{"compound": "rhombohedral Al (0001)", "space_group": "#166", "system": "14.0 Å thick film", "method": "PET-OMat-S (machine-learned potential)", "surface formation energy [J/m^2]": 0.65, "lab value": "Al (Fm-3m): mean surface energy 1.08 J/m² (at the melting point)"}
{"compound": "tetragonal Cu3CoSc4 (110)", "space_group": "#123", "system": "8.9 Å thick film", "method": "HISS", "remark": "doubtful: it includes the strain energy of another functional's geometry", "surface formation energy [J/m^2]": 1.52}
{"compound": "tetragonal Ru2LaSi2N (100)", "space_group": "#139", "system": "10.2 Å thick film", "method": "SCAN+rVV10", "remark": "doubtful: it includes the strain energy of another functional's geometry", "surface formation energy [J/m^2]": 2.28}
{"compound": "ZrTaC2", "space_group": "C2/m", "system": "(010) surface, 8.0 Å film", "method": "DFT-PBEsol", "surface formation energy [J/m^2]": 3.52}
{"compound": "Sr3BiS4", "space_group": "I4/mmm", "system": "(100) surface, 9.0 Å film", "method": "r2SCAN+SOC", "remark": "doubtful: it includes the strain energy of another functional's geometry", "surface formation energy [J/m^2]": 0.37}
{"compound": "cubic TaFr2Cl6 (111)", "space_group": "#225", "system": "12.0 Å thick film", "method": "DFT-r2SCAN", "surface formation energy [J/m^2]": 0.09}
{"compound": "BaSI", "space_group": "C2/m", "system": "(010) surface, 9.5 Å film", "method": "DFT-r2SCAN", "surface formation energy [J/m^2]": 0.29}
{"compound": "tetragonal Pt2Sc2Mg (100)", "space_group": "#127", "system": "7.5 Å thick film", "method": "DFT (LDA)", "surface formation energy [J/m^2]": 1.94}
{"compound": "tetragonal AlZn3Zr4 (110)", "space_group": "#123", "system": "6.5 Å thick film", "method": "SevenNet-l3i5 (machine-learned potential)", "surface formation energy [J/m^2]": 1.25}
{"compound": "LuAuIn", "space_group": "P-62m", "system": "(10-10) surface, 20.0 Å film", "method": "vdW-DF2", "remark": "doubtful: it includes the strain energy of another functional's geometry", "surface formation energy [J/m^2]": 0.75}
{"compound": "rhombohedral Sn4Cu2Au (0001)", "space_group": "#166", "system": "8.9 Å thick film", "method": "DFT-HSE06", "remark": "doubtful: it includes the strain energy of another functional's geometry", "surface formation energy [J/m^2]": 0.73}
{"compound": "monoclinic Ga2TiF8 (010)", "space_group": "#12", "system": "10.3 Å thick film", "method": "HISS+SOC", "remark": "doubtful: it includes the strain energy of another functional's geometry", "surface formation energy [J/m^2]": 0.35}
{"compound": "orthorhombic Al6Ir5 (001)", "space_group": "#71", "system": "12.7 Å thick film", "method": "DFT-PBEsol", "surface formation energy [J/m^2]": 1.97}
{"compound": "cubic NbNa3Se4 (001)", "space_group": "#217", "system": "7.4 Å thick film", "method": "DFT-r2SCAN", "surface formation energy [J/m^2]": 0.21}
{"compound": "orthorhombic InScYN3 (010)", "space_group": "#59", "system": "7.1 Å thick film", "method": "DFT-r2SCAN", "surface formation energy [J/m^2]": 1.05}
{"compound": "monoclinic Al5Ti2 (100)", "space_group": "#12", "system": "17.0 Å thick film", "method": "DFT-HSE06", "remark": "doubtful: it includes the strain energy of another functional's geometry", "surface formation energy [J/m^2]": 2.03}
{"compound": "Fe2Pd3Au", "space_group": "P4/mmm", "system": "(110) surface, 5.8 Å film", "method": "DFT-r2SCAN", "surface formation energy [J/m^2]": 1.67}
{"compound": "rhombohedral Zr2S3 (11-20)", "space_group": "#148", "system": "6.1 Å thick film", "method": "DFT-HSE06", "remark": "doubtful: it includes the strain energy of another functional's geometry", "surface formation energy [J/m^2]": 0.63}
{"compound": "tetragonal InCuNi2 (100)", "space_group": "#139", "system": "3.8 Å thick film", "method": "DFT-PBEsol", "surface formation energy [J/m^2]": 1.66}
{"compound": "B8 AlP (11-20)", "system": "5.4 Å thick film", "method": "DFT-PBEsol", "surface formation energy [J/m^2]": 1.19}
{"compound": "hexagonal AlRbPH (11-20)", "space_group": "#186", "system": "9.9 Å thick film", "method": "DFT-r2SCAN", "surface formation energy [J/m^2]": 0.52}
{"compound": "cubic BiInRh (110)", "space_group": "#216", "system": "16.0 Å thick film", "method": "r2SCAN+SOC", "surface formation energy [J/m^2]": 0.75}
{"compound": "monoclinic ordered InCl0.6I0.4 (100)", "space_group": "#12", "system": "19.0 Å thick film", "method": "DFT-PBEsol", "surface formation energy [J/m^2]": 0.03}
{"compound": "Co2Ag3Cu", "space_group": "P3m1", "system": "(11-20) surface, 4.0 Å film", "method": "DFT-PBEsol", "surface formation energy [J/m^2]": 1.43}
{"compound": "BPSe4", "space_group": "I-4", "system": "(100) surface, 5.6 Å film", "method": "DFT-HSE06", "surface formation energy [J/m^2]": 0.26}
{"compound": "tetragonal Cd2Hg (001)", "space_group": "#139", "system": "4.3 Å thick film", "method": "DFT-r2SCAN", "surface formation energy [J/m^2]": 0.64}
{"compound": "Pt2NiCu3", "space_group": "I41/amd", "system": "(001) surface, 16.5 Å film", "method": "DFT-HSE06", "remark": "doubtful: it includes the strain energy of another functional's geometry", "surface formation energy [J/m^2]": 1.74}
{"compound": "tetragonal Al3Ir2Mn (101)", "space_group": "#123", "system": "11.2 Å thick film", "method": "HSE12", "remark": "doubtful: it includes the strain energy of another functional's geometry", "surface formation energy [J/m^2]": 2.26}
{"compound": "tetragonal YLa4Se5 (001)", "space_group": "#87", "system": "9.0 Å thick film", "method": "DFT-HSE06", "remark": "doubtful: it includes the strain energy of another functional's geometry", "surface formation energy [J/m^2]": 0.46}
{"compound": "α-quartz SiO2", "space_group": "P3221", "system": "(0001) surface, 5.5 Å film", "method": "DFT-PBEsol", "surface formation energy [J/m^2]": 2.39, "lab value": "SiO2 (quartz, P3121): mean surface energy 0.78 J/m² (powder)"}
{"compound": "tetragonal Ga3Ti5 (101)", "space_group": "#140", "system": "4.4 Å thick film", "method": "DFT-HSE06", "remark": "doubtful: it includes the strain energy of another functional's geometry", "surface formation energy [J/m^2]": 1.80}
{"compound": "La6IrSn2", "space_group": "P-62m", "system": "(10-10) surface, 22.0 Å film", "method": "vdW-DF-cx", "remark": "doubtful: it includes the strain energy of another functional's geometry", "surface formation energy [J/m^2]": 1.10}